DFT results

Within r2SCAN meta-GGA, NiFeYP$_2$ (#119) is found to have a permittivity at 633 nm (ε1) of 1.3 and a permittivity at 633 nm (ε2) of 15.
Within r2SCAN meta-GGA, SnPt$_5$P (#123) is found to have a permittivity at 633 nm (ε1) of 7.8 and a permittivity at 633 nm (ε2) of 21.
GaCoCu$_2$ (#123) was studied in r2SCAN meta-GGA, where its permittivity at 633 nm (ε1) equals -0.05 and its permittivity at 633 nm (ε2) equals 19.
Within r2SCAN meta-GGA, PtNi$_2$Sr (#166) is found to have a permittivity at 633 nm (ε1) of -2.5 and a permittivity at 633 nm (ε2) of 11.
Y2OS (P4/nmm) was studied in r2SCAN meta-GGA, where its permittivity at 633 nm (ε1) equals -2.6 and its permittivity at 633 nm (ε2) equals 6.3.
Within r2SCAN meta-GGA, MoAl12 (Im-3) is found to have a permittivity at 633 nm (ε1) of -12 and a permittivity at 633 nm (ε2) of 50.
W$_7$Ti (#166) was studied in r2SCAN meta-GGA, where its permittivity at 633 nm (ε1) equals -2.6 and its permittivity at 633 nm (ε2) equals 25.
Within r2SCAN meta-GGA, GaPtPd$_2$ (#69) is found to have a permittivity at 633 nm (ε1) of 1.2 and a permittivity at 633 nm (ε2) of 30.
Zn$_3$PdNi$_2$ (#123) was studied in r2SCAN meta-GGA, where its permittivity at 633 nm (ε1) equals -7.3 and its permittivity at 633 nm (ε2) equals 14.
Ti4Mo2Al3 (C2/m) was studied in r2SCAN meta-GGA, where its permittivity at 633 nm (ε1) equals 0.17 and its permittivity at 633 nm (ε2) equals 27.
Within r2SCAN meta-GGA, Zr$_6$OS (#148) is found to have a permittivity at 633 nm (ε1) of 4.6 and a permittivity at 633 nm (ε2) of 23.
Pd3InBi2 (Cmcm) was studied in r2SCAN meta-GGA, where its permittivity at 633 nm (ε1) equals -15 and its permittivity at 633 nm (ε2) equals 14.
Sn$_4$Pt$_3$RhBa$_2$ (#115) was studied in r2SCAN meta-GGA, where its permittivity at 633 nm (ε1) equals -7.3 and its permittivity at 633 nm (ε2) equals 14.
Within r2SCAN meta-GGA, Ta$_2$SeS$_2$ (#11) is found to have a permittivity at 633 nm (ε1) of 8.5 and a permittivity at 633 nm (ε2) of 5.5.
AlTm$_2$Si$_2$ (#71) was studied in r2SCAN meta-GGA, where its permittivity at 633 nm (ε1) equals 5.6 and its permittivity at 633 nm (ε2) equals 20.
Within r2SCAN meta-GGA, NaPd3Ge2 (Imma) is found to have a permittivity at 633 nm (ε1) of -0.17 and a permittivity at 633 nm (ε2) of 16.